When Be_Ga–H_i in monoclinic gallium(III) oxide (charge +1, spin 1/2, on the Ga site with 4 O at a mean 1.84 Å, about C1 symmetry, nucleus: Ga with 4 O at 1.82 to 1.87 Å, 3.36 Å from the atom with the most spin) is calculated with HSE06 hybrid DFT (remark: the isotropic part lacks core polarization), the ⁶⁹Ga principal hyperfine coupling constant (smallest in magnitude) is -25.3 MHz, the ⁶⁹Ga principal hyperfine coupling constant (second largest in magnitude) is -26.2 MHz and the ⁶⁹Ga A-tensor eigenvalue of largest magnitude is -27.0 MHz.
When Li_Ga–Mn_Ga in wurtzite gallium nitride (charge -2, spin 2, about Cs symmetry, nucleus: Ga with 4 N at 1.89 to 1.97 Å, 3.13 Å from the atom with the most spin, mean of 2 alike) is calculated with HSE06 hybrid DFT (remark: the isotropic part lacks core polarization), the ⁶⁹Ga principal hyperfine coupling constant (smallest in magnitude) is 9.57 MHz, the ⁶⁹Ga principal hyperfine coupling constant (second largest in magnitude) is 10.3 MHz and the ⁶⁹Ga A-tensor eigenvalue of largest magnitude is 12.2 MHz.